Compound & Symmetry & Theory & Volume [A^3/atom] \\
\hline
monoclinic PaKI$_6$ & C2/m, #12 & r²SCAN+rVV10 & 47 \\